Relaxed structures from a DFT study of interstitial Ar at the 30° Shockley partial in Si (Fd-3m)

They can include metastable forms and reference structures, such as a clean host or a free molecule. Learned potentials proposed many of the starting structures, and made any amorphous part.

The defect in the perfect supercell (ArSi576, charge +1, net moment 1 μB), relaxed in r2SCAN:
577
Lattice="20.0042 -18.8602 0 20.0042 18.8602 0 0 0 15.3993" pbc="T T T"
Si 20.003 -16.491 -0.001
Si 22.227 -15.716 0.002
Si 22.226 -13.356 0
Si 15.564 -13.312 0.005
Si 24.449 -12.577 0.001
Si 17.792 -12.544 0.001
Si 11.108 -10.185 0.001
Si 17.788 -10.192 0.001
Si 24.449 -10.219 0
Si 13.336 -9.412 0
Si 20.013 -9.417 -0.001
Si 26.672 -9.441 0
Si 13.336 -7.058 -0.001
Si 20.012 -7.063 -0.001
Si 26.671 -7.081 0.001
Si 8.885 -6.279 -0.001
Si 15.561 -6.279 -0.001
Si 28.895 -6.304 0.001
Si 8.885 -3.924 -0.001
Si 15.562 -3.925 -0.001
Si 31.152 -3.166 0.003
Si 4.439 -3.146 -0.001
Si 11.11 -3.143 -0.001
Si 17.788 -3.145 -0.001
Si 24.462 -3.143 -0.001
Si 4.435 -0.79 -0.001
Si 11.11 -0.789 -0.001
Si 37.76 -0.769 0.002
Si 13.335 -0.009 -0.001
Si 20.013 -0.009 -0.001
Si 26.683 0.002 -0.001
Si 13.336 2.345 -0.001
Si 6.66 2.35 -0.002
Si 33.312 2.491 0.049
Si 8.884 3.128 -0.001
Si 28.898 3.155 0.001
Si 35.57 3.197 0.009
Si 8.882 5.481 -0.001
Si 15.562 5.477 -0.001
Si 28.896 5.514 0
Si 11.108 6.255 0.001
Si 17.787 6.254 0
Si 31.109 6.325 0.006
Si 11.102 8.606 0.002
Si 17.792 8.605 0.004
Si 13.334 9.367 0.006
Si 20.007 9.412 -0.001
Si 13.321 11.715 0.014
Si 20.006 11.77 0
Si 15.572 12.447 0.022
Si 22.222 14.924 0.002
Si 35.62 -4.054 0.106
Si 33.305 0.151 0.077
Si 18.895 -15.704 1.925
Si 25.559 -13.364 1.925
Si 18.895 -13.346 1.924
Si 21.118 -12.568 1.925
Si 14.446 -12.542 1.932
Si 14.448 -10.19 1.927
Si 21.118 -10.211 1.924
Si 27.781 -10.228 1.925
Si 9.996 -9.411 1.927
Si 16.674 -9.413 1.926
Si 23.341 -9.431 1.925
Si 9.997 -7.057 1.924
Si 16.674 -7.06 1.925
Si 23.341 -7.074 1.924
Si 30.003 -7.093 1.925
Si 12.223 -6.278 1.924
Si 18.899 -6.282 1.924
Si 25.564 -6.291 1.925
Si 32.226 -6.314 1.929
Si 32.226 -3.955 1.939
Si 5.55 -3.93 1.924
Si 12.223 -3.924 1.924
Si 18.901 -3.928 1.923
Si 25.574 -3.933 1.921
Si 7.771 -3.139 1.922
Si 14.449 -3.144 1.924
Si 21.126 -3.147 1.923
Si 27.8 -3.147 1.922
Si 34.431 -3.144 1.933
Si 1.101 -0.783 1.923
Si 7.771 -0.786 1.923
Si 14.449 -0.79 1.924
Si 21.127 -0.793 1.922
Si 27.8 -0.787 1.92
Si 34.464 -0.77 1.913
Si 3.326 0 1.923
Si 9.997 -0.007 1.923
Si 16.675 -0.01 1.924
Si 23.349 -0.004 1.923
Si 30.027 -0.006 1.913
Si 36.678 0.021 1.935
Si 9.998 2.348 1.924
Si 16.675 2.344 1.923
Si 3.332 2.357 1.926
Si 23.346 2.353 1.922
Si 30.011 2.363 1.922
Si 36.675 2.382 1.926
Si 5.554 3.139 1.925
Si 12.223 3.125 1.924
Si 18.899 3.125 1.924
Si 25.566 3.143 1.923
Si 12.223 5.479 1.926
Si 18.9 5.48 1.926
Si 25.564 5.5 1.923
Si 32.215 5.572 1.946
Si 7.778 6.275 1.924
Si 14.449 6.253 1.927
Si 21.119 6.275 1.923
Si 27.783 6.293 1.924
Si 14.45 8.605 1.933
Si 21.119 8.633 1.924
Si 27.783 8.651 1.924
Si 10 9.41 1.925
Si 16.679 9.372 1.935
Si 23.338 9.426 1.923
Si 23.335 11.783 1.923
Si 18.891 12.565 1.919
Si 25.556 12.574 1.923
Si 18.885 14.931 1.924
Si 21.109 15.718 1.923
Si 32.2 3.233 1.97
Si 16.691 11.718 1.956
Si 20.002 -16.497 3.85
Si 22.225 -15.715 3.85
Si 22.226 -13.358 3.849
Si 15.558 -13.343 3.85
Si 17.782 -12.563 3.849
Si 24.449 -12.576 3.849
Si 17.783 -10.206 3.849
Si 24.45 -10.219 3.849
Si 20.007 -9.426 3.849
Si 26.673 -9.437 3.849
Si 13.335 -7.058 3.85
Si 20.009 -7.07 3.849
Si 26.675 -7.08 3.849
Si 8.882 -6.271 3.845
Si 15.561 -6.28 3.849
Si 22.232 -6.288 3.849
Si 28.897 -6.296 3.85
Si 8.883 -3.918 3.847
Si 15.563 -3.926 3.849
Si 22.238 -3.932 3.848
Si 4.437 -3.143 3.848
Si 11.109 -3.141 3.848
Si 17.788 -3.147 3.849
Si 24.462 -3.147 3.848
Si 4.437 -0.787 3.849
Si 11.11 -0.787 3.848
Si 17.789 -0.793 3.847
Si 24.462 -0.79 3.847
Si 31.126 -0.789 3.847
Si 6.661 -0.001 3.848
Si 13.335 -0.008 3.849
Si 20.015 -0.014 3.847
Si 26.686 -0.002 3.847
Si 33.343 0.005 3.846
Si 13.337 2.346 3.849
Si 20.014 2.339 3.844
Si 6.664 2.355 3.849
Si 26.676 2.356 3.849
Si 33.34 2.373 3.845
Si 8.888 3.135 3.849
Si 15.562 3.124 3.849
Si 22.232 3.135 3.847
Si 28.896 3.144 3.848
Si 8.889 5.491 3.849
Si 22.232 5.492 3.846
Si 28.896 5.506 3.848
Si 11.113 6.271 3.849
Si 24.451 6.284 3.846
Si 11.113 8.628 3.849
Si 24.45 8.642 3.846
Si 13.337 9.408 3.85
Si 20.006 9.42 3.847
Si 26.669 9.434 3.847
Si 20.003 11.781 3.848
Si 26.668 11.791 3.847
Si 15.556 12.562 3.844
Si 22.223 12.571 3.847
Si 22.218 14.929 3.85
Si 20.002 -18.855 3.851
Si 11.105 -10.181 3.858
Si 13.333 -9.411 3.851
Si 28.9 -3.938 3.851
Si 35.563 -3.932 3.856
Si 31.12 -3.148 3.859
Si 37.785 -0.78 3.855
Si 35.561 3.159 3.852
Si 15.564 5.477 3.851
Si 17.788 6.257 3.852
Si 31.105 6.328 3.866
Si 17.792 8.611 3.858
Si 13.338 11.766 3.852
Si 17.777 15.721 3.851
Si 18.891 -15.71 5.774
Si 18.892 -13.352 5.773
Si 25.559 -13.363 5.773
Si 14.446 -12.557 5.772
Si 21.116 -12.571 5.773
Si 14.447 -10.2 5.772
Si 21.117 -10.214 5.773
Si 27.783 -10.224 5.773
Si 9.987 -9.39 5.768
Si 16.672 -9.421 5.773
Si 23.341 -9.432 5.773
Si 16.673 -7.065 5.773
Si 23.343 -7.075 5.773
Si 30.008 -7.085 5.774
Si 9.992 -7.043 5.77
Si 12.221 -6.274 5.772
Si 18.897 -6.285 5.773
Si 25.566 -6.291 5.774
Si 32.23 -6.3 5.774
Si 5.547 -3.928 5.774
Si 12.223 -3.921 5.772
Si 18.902 -3.93 5.773
Si 25.57 -3.934 5.775
Si 32.234 -3.94 5.78
Si 7.77 -3.139 5.774
Si 14.449 -3.143 5.772
Si 21.128 -3.148 5.774
Si 27.792 -3.147 5.777
Si 34.451 -3.143 5.789
Si 1.106 -0.785 5.777
Si 7.771 -0.785 5.774
Si 14.45 -0.79 5.772
Si 21.128 -0.794 5.773
Si 27.794 -0.789 5.774
Si 34.452 -0.78 5.781
Si 3.328 0 5.775
Si 9.997 -0.004 5.773
Si 16.675 -0.013 5.772
Si 23.35 -0.006 5.773
Si 30.015 0.001 5.774
Si 36.672 0.009 5.779
Si 16.677 2.34 5.771
Si 3.33 2.357 5.774
Si 10 2.351 5.773
Si 23.343 2.351 5.772
Si 30.011 2.36 5.772
Si 36.672 2.368 5.775
Si 5.553 3.141 5.774
Si 12.224 3.131 5.773
Si 18.903 3.115 5.769
Si 25.562 3.142 5.771
Si 32.231 3.152 5.77
Si 12.225 5.486 5.772
Si 18.907 5.465 5.765
Si 25.561 5.5 5.771
Si 32.228 5.517 5.771
Si 7.778 6.279 5.773
Si 14.449 6.266 5.772
Si 21.12 6.276 5.77
Si 27.78 6.291 5.77
Si 14.451 8.623 5.771
Si 21.121 8.635 5.77
Si 27.781 8.651 5.771
Si 10.003 9.418 5.773
Si 16.671 9.412 5.77
Si 23.34 9.427 5.771
Si 16.671 11.776 5.767
Si 23.337 11.785 5.771
Si 18.89 12.568 5.772
Si 25.557 12.575 5.772
Si 18.887 14.927 5.777
Si 21.108 15.717 5.776
Si 19.999 -18.856 7.702
Si 20.001 -16.497 7.7
Si 22.225 -15.716 7.699
Si 22.226 -13.358 7.698
Si 15.558 -13.341 7.696
Si 17.783 -12.563 7.697
Si 24.449 -12.576 7.697
Si 11.102 -10.17 7.681
Si 17.783 -10.206 7.697
Si 24.45 -10.219 7.697
Si 13.333 -9.409 7.692
Si 20.007 -9.426 7.697
Si 26.673 -9.437 7.697
Si 13.336 -7.056 7.695
Si 20.009 -7.069 7.698
Si 26.675 -7.079 7.698
Si 8.883 -6.273 7.699
Si 15.561 -6.278 7.696
Si 22.233 -6.288 7.698
Si 28.898 -6.296 7.698
Si 8.883 -3.921 7.699
Si 15.563 -3.924 7.697
Si 22.239 -3.932 7.7
Si 28.903 -3.937 7.702
Si 35.563 -3.932 7.723
Si 4.435 -3.144 7.701
Si 11.109 -3.142 7.698
Si 17.788 -3.146 7.697
Si 24.464 -3.146 7.702
Si 31.123 -3.148 7.703
Si 4.435 -0.787 7.701
Si 11.11 -0.789 7.697
Si 17.789 -0.792 7.697
Si 24.463 -0.789 7.7
Si 31.126 -0.788 7.703
Si 37.782 -0.782 7.703
Si 6.659 -0.002 7.7
Si 13.335 -0.01 7.697
Si 20.014 -0.011 7.697
Si 26.686 -0.001 7.7
Si 33.343 0.003 7.716
Si 13.336 2.343 7.696
Si 20.013 2.343 7.697
Si 6.664 2.354 7.698
Si 26.674 2.358 7.695
Si 33.34 2.374 7.697
Si 8.888 3.134 7.697
Si 15.562 3.121 7.694
Si 22.232 3.136 7.697
Si 28.892 3.148 7.694
Si 35.561 3.161 7.697
Si 8.888 5.491 7.697
Si 15.564 5.474 7.691
Si 22.232 5.493 7.696
Si 28.894 5.51 7.694
Si 17.793 6.242 7.682
Si 11.112 6.27 7.696
Si 24.451 6.284 7.696
Si 31.099 6.344 7.667
Si 11.113 8.627 7.696
Si 17.8 8.589 7.668
Si 24.45 8.642 7.696
Si 13.337 9.406 7.694
Si 20.007 9.416 7.693
Si 26.669 9.434 7.696
Si 13.339 11.764 7.694
Si 20.008 11.777 7.692
Si 26.668 11.791 7.697
Si 15.557 12.558 7.693
Si 22.226 12.569 7.696
Si 22.215 14.927 7.701
Si 17.776 15.719 7.705
Si 32.183 3.269 9.543
Si 16.71 11.67 9.547
Si 18.894 -15.704 9.624
Si 25.558 -13.365 9.622
Si 18.895 -13.346 9.622
Si 21.118 -12.567 9.622
Si 14.447 -12.536 9.612
Si 14.449 -10.185 9.617
Si 21.118 -10.21 9.622
Si 27.781 -10.229 9.621
Si 9.996 -9.411 9.618
Si 16.675 -9.41 9.619
Si 23.341 -9.43 9.621
Si 9.997 -7.057 9.621
Si 16.675 -7.057 9.621
Si 23.342 -7.073 9.622
Si 30.005 -7.093 9.621
Si 12.223 -6.278 9.622
Si 18.9 -6.28 9.622
Si 25.565 -6.29 9.621
Si 32.229 -6.317 9.619
Si 32.233 -3.957 9.624
Si 5.55 -3.931 9.623
Si 12.223 -3.924 9.622
Si 18.901 -3.926 9.623
Si 25.578 -3.932 9.629
Si 7.771 -3.141 9.624
Si 14.449 -3.144 9.622
Si 21.126 -3.146 9.624
Si 27.805 -3.145 9.631
Si 1.096 -0.787 9.63
Si 7.771 -0.787 9.624
Si 14.449 -0.79 9.622
Si 21.126 -0.791 9.623
Si 27.8 -0.784 9.628
Si 3.322 -0.003 9.627
Si 9.996 -0.008 9.623
Si 16.675 -0.01 9.622
Si 23.348 -0.003 9.623
Si 30.027 0.001 9.633
Si 36.672 0.021 9.623
Si 9.997 2.346 9.621
Si 16.675 2.344 9.621
Si 3.33 2.355 9.622
Si 23.345 2.354 9.622
Si 30.007 2.372 9.62
Si 36.673 2.383 9.624
Si 5.553 3.138 9.622
Si 12.222 3.122 9.62
Si 18.899 3.125 9.621
Si 25.565 3.144 9.621
Si 12.222 5.475 9.618
Si 18.9 5.479 9.617
Si 25.563 5.501 9.621
Si 32.208 5.6 9.585
Si 14.448 6.247 9.615
Si 7.777 6.275 9.622
Si 21.119 6.274 9.62
Si 27.783 6.295 9.62
Si 14.45 8.597 9.608
Si 21.119 8.631 9.618
Si 27.782 8.652 9.62
Si 16.689 9.336 9.588
Si 10 9.409 9.62
Si 23.338 9.425 9.621
Si 23.336 11.782 9.621
Si 18.894 12.554 9.619
Si 25.556 12.573 9.622
Si 18.876 14.922 9.631
Si 21.102 15.713 9.63
Si 34.443 -3.159 9.668
Si 34.455 -0.76 9.664
Si 33.282 0.286 11.446
Si 19.999 -16.498 11.549
Si 22.224 -15.72 11.546
Si 22.225 -13.358 11.546
Si 15.569 -13.3 11.54
Si 24.448 -12.578 11.546
Si 17.796 -12.536 11.544
Si 11.108 -10.186 11.546
Si 17.79 -10.186 11.545
Si 24.449 -10.219 11.546
Si 13.335 -9.412 11.546
Si 20.015 -9.414 11.547
Si 26.672 -9.44 11.546
Si 13.336 -7.058 11.547
Si 20.013 -7.061 11.547
Si 26.672 -7.078 11.545
Si 8.885 -6.278 11.547
Si 15.561 -6.279 11.547
Si 22.237 -6.282 11.548
Si 28.898 -6.299 11.544
Si 8.885 -3.924 11.547
Si 15.562 -3.925 11.547
Si 22.239 -3.928 11.549
Si 4.438 -3.147 11.548
Si 11.11 -3.143 11.547
Si 17.788 -3.145 11.548
Si 24.463 -3.142 11.549
Si 4.435 -0.791 11.549
Si 11.11 -0.789 11.547
Si 17.788 -0.791 11.547
Si 24.461 -0.786 11.548
Si 6.658 -0.006 11.549
Si 13.336 -0.01 11.547
Si 20.013 -0.009 11.547
Si 26.683 0.003 11.548
Si 6.659 2.348 11.548
Si 13.336 2.344 11.547
Si 20.012 2.346 11.546
Si 26.678 2.361 11.547
Si 33.296 2.592 11.468
Si 8.883 3.125 11.547
Si 15.561 3.123 11.546
Si 22.233 3.137 11.547
Si 28.897 3.157 11.545
Si 35.574 3.214 11.537
Si 8.88 5.478 11.546
Si 15.562 5.477 11.545
Si 22.231 5.493 11.546
Si 28.895 5.515 11.545
Si 11.106 6.249 11.544
Si 17.788 6.253 11.545
Si 24.452 6.284 11.546
Si 31.11 6.323 11.541
Si 11.099 8.599 11.541
Si 17.792 8.605 11.539
Si 24.45 8.642 11.546
Si 13.329 9.356 11.536
Si 20.007 9.41 11.544
Si 26.67 9.433 11.547
Si 13.325 11.7 11.527
Si 20.006 11.768 11.543
Si 26.669 11.79 11.547
Si 15.598 12.35 11.473
Si 22.225 12.565 11.547
Si 15.628 14.664 11.459
Si 22.221 14.923 11.548
Si 28.924 -3.93 11.561
Si 31.167 -3.156 11.562
Si 31.156 -0.76 11.572
Si 37.745 -0.785 11.556
Si 39.983 -0.007 11.557
Si 17.762 15.692 11.576
Ar 34.246 -1.943 13.033
Si 18.954 -15.626 13.472
Si 25.544 -13.38 13.473
Si 18.924 -13.288 13.472
Si 14.45 -12.542 13.473
Si 21.143 -12.536 13.473
Si 27.751 -10.265 13.472
Si 14.449 -10.189 13.473
Si 21.133 -10.187 13.473
Si 9.997 -9.411 13.472
Si 16.675 -9.413 13.473
Si 23.354 -9.417 13.473
Si 29.927 -7.184 13.47
Si 9.998 -7.057 13.473
Si 16.674 -7.059 13.473
Si 23.35 -7.064 13.473
Si 32.152 -6.499 13.47
Si 12.223 -6.278 13.473
Si 18.9 -6.281 13.473
Si 25.572 -6.284 13.473
Si 32.123 -4.18 13.491
Si 34.471 -4.218 13.51
Si 5.55 -3.931 13.473
Si 12.223 -3.924 13.473
Si 18.901 -3.926 13.473
Si 25.576 -3.928 13.473
Si 7.773 -3.143 13.473
Si 14.449 -3.144 13.473
Si 21.126 -3.145 13.473
Si 27.8 -3.14 13.475
Si 1.096 -0.792 13.475
Si 7.772 -0.788 13.473
Si 14.449 -0.79 13.473
Si 21.125 -0.79 13.473
Si 27.794 -0.782 13.473
Si 3.321 -0.006 13.473
Si 9.997 -0.008 13.473
Si 16.674 -0.01 13.473
Si 23.348 -0.002 13.473
Si 30.011 0.021 13.472
Si 36.757 0.162 13.481
Si 34.458 0.585 13.493
Si 3.322 2.349 13.473
Si 9.997 2.346 13.473
Si 16.674 2.344 13.472
Si 23.345 2.354 13.472
Si 30.01 2.382 13.472
Si 36.738 2.5 13.474
Si 5.544 3.128 13.473
Si 12.222 3.124 13.472
Si 18.899 3.125 13.472
Si 25.566 3.144 13.472
Si 32.216 3.212 13.475
Si 12.221 5.478 13.472
Si 18.9 5.479 13.472
Si 25.564 5.502 13.472
Si 32.22 5.56 13.476
Si 7.761 6.248 13.472
Si 14.447 6.252 13.472
Si 21.119 6.275 13.472
Si 27.784 6.294 13.472
Si 14.447 8.604 13.471
Si 21.119 8.632 13.472
Si 27.783 8.651 13.472
Si 9.966 9.341 13.471
Si 16.679 9.365 13.474
Si 23.338 9.424 13.472
Si 16.69 11.713 13.466
Si 23.336 11.782 13.472
Si 18.896 12.546 13.471
Si 25.557 12.572 13.472
Si 18.9 14.904 13.474
Si 21.115 15.711 13.475
Si 22.236 -6.284 15.398
Si 22.239 -3.929 15.397
Si 28.913 -3.938 15.392
Si 17.788 -0.791 15.398
Si 24.461 -0.787 15.398
Si 31.143 -0.785 15.372
Si 6.659 -0.005 15.397
Si 39.995 0.003 15.396
Si 20.012 2.346 15.397
Si 26.679 2.36 15.397
Si 15.561 3.123 15.398
Si 22.233 3.137 15.397
Si 22.231 5.493 15.397
Si 24.452 6.284 15.397
Si 24.45 8.642 15.397
Si 26.67 9.433 15.397
Si 26.669 11.79 15.398
Si 22.224 12.567 15.397
Si 17.788 15.717 15.38
